Simulation summary

According to DFT-r2SCAN, S at infinite dilution in Hf<sub>3</sub>ScN<sub>4</sub> [#221] has a heat of solution of S on N's site of -0.65 eV, a heat of solution of S on N's site at saturation of 2.46 eV and a change of volume by one atom of S on N's site of 10.8 Å³. According to DFT-r2SCAN, Ni<sub>2</sub>Y<sub>3</sub>Ge<sub>3</sub> [#63] has a lowest plasma frequency of any direction of 2.11 eV, a highest plasma frequency of any direction of 3.24 eV, a plasma frequency along a of 3.24 eV, a plasma frequency along b of 2.56 eV, a plasma frequency along c of 2.11 eV and a root-mean-square Fermi velocity of 4.16 10⁵ m/s. According to DFT-r2SCAN, the (110) surface plane of HfY<sub>2</sub>O<sub>5</sub> [#63] has an ionization energy of 5.84 eV. According to r²SCAN+rVV10, RbPrCdTe3 [Cmcm] has a bulk modulus of 21 GPa. According to r²SCAN+rVV10, Ag<sub>3</sub>CaBa [#63] has a shear modulus of 16 GPa and a Young's modulus of 43 GPa. According to DFT-PBEsol, the (100) surface plane of GaZn<sub>2</sub>Ba<sub>3</sub> [#15] has a surface energy of 0.56 J/m2. According to DFT-r2SCAN, the (11-20) surface plane of Ru<sub>7</sub>B<sub>3</sub> [#186] has a surface energy of 2.73 J/m2. According to r²SCAN+rVV10, V<sub>2</sub>Li<sub>6</sub>O<sub>7</sub> [#2] has a net magnetic moment of 0.00 μB/atom. At the DFT-r2SCAN level, WYBaNaO<sub>6</sub> [#216] shows a computed band gap of 2.95 eV. At the r²SCAN+U level, Ba<sub>3</sub>AgCr<sub>4</sub>P<sub>8</sub>O<sub>32</sub> [#1] shows a net magnetic moment of 0.15 μB/atom. At the r²SCAN+U level, W<sub>8</sub>FeLu<sub>7</sub>O<sub>32</sub> [#1] shows a density of 9.57 g/cm³ and an energy above competing phases of 23 meV/atom. According to BEEF-vdW, on RPBE's structures, the (010) surface plane of AuAgTe<sub>4</sub> [#13] (remark: relaxed again to a b axis 8% longer than its try's) has an adsorption energy of H by BEEF-vdW of 0.75 eV, an adsorption energy of S by BEEF-vdW of 0.42 eV and an adsorption energy of H less that of S by BEEF-vdW of 0.32 eV. According to DFT-r2SCAN, Mn6ZnGaN2 [P4/mmm] has a volume of 12.5 Å³/atom. According to DFT-r2SCAN, MnWP<sub>2</sub> [#194] has a formation energy of -0.52 eV/atom. At the DFT-r2SCAN level, AgNa<sub>2</sub>P [#194] shows a shear modulus of 27 GPa and a Young's modulus of 66 GPa. At the r²SCAN+U level, Mg14ZnFeSi8O32 [P-1] (remark: the magnetic order is undecided) shows a net magnetic moment of 0.07 μB/atom.